Calculated properties

According to r2SCAN+rVV10, PuAcN2I [#11] has a calculated least direct gap of 0.65 eV and a calculated band gap with spin-orbit coupling of 0.67 eV. At the r2SCAN+rVV10 level, NaTlCa2Cl6 [R3] shows a calculated least direct gap of 4.66 eV and a calculated band gap with spin-orbit coupling of 4.40 eV. According to HSE06 hybrid DFT, Rb2PtO6H6 [#147] has a calculated least direct gap of 4.66 eV, a calculated band gap with spin-orbit coupling of 4.65 eV and a calculated least direct gap with spin-orbit coupling of 4.65 eV. According to HSE06 hybrid DFT, Ac2O2Se [P-3m1] has a calculated least direct gap of 3.43 eV, a calculated band gap with spin-orbit coupling of 3.14 eV and a calculated least direct gap with spin-orbit coupling of 3.27 eV. At the HSE06 hybrid DFT level, AgMgBr3 [P-31m] shows a calculated least direct gap of 4.07 eV and a calculated band gap with spin-orbit coupling of 3.94 eV. According to HSE06 hybrid DFT, CdRbBr2F [#11] has a calculated least direct gap of 4.37 eV and a calculated band gap with spin-orbit coupling of 4.17 eV. According to HSE06 hybrid DFT, AgBi5Se8 [F-43m] has a calculated least direct gap of 1.80 eV, a calculated band gap with spin-orbit coupling of 1.08 eV and a calculated least direct gap with spin-orbit coupling of 1.17 eV. According to HSE06 hybrid DFT, CdBiO2At [#11] has a calculated least direct gap of 2.66 eV, a calculated band gap with spin-orbit coupling of 1.56 eV and a calculated least direct gap with spin-orbit coupling of 1.84 eV. At the HSE06 hybrid DFT level, C18H20N6O10 [#5] shows a calculated least direct gap of 3.05 eV and a calculated band gap with spin-orbit coupling of 2.88 eV. According to HSE06 hybrid DFT, GaCu2Cl6 [#2] has a calculated least direct gap of 1.38 eV. According to HSE06 hybrid DFT, C13H12CrO5 [P-1] has a calculated least direct gap of 4.19 eV and a calculated band gap with spin-orbit coupling of 4.18 eV. According to HSE06 hybrid DFT, PtCs4Te [#123] has a calculated least direct gap of 2.27 eV, a calculated band gap with spin-orbit coupling of 1.86 eV and a calculated least direct gap with spin-orbit coupling of 1.86 eV.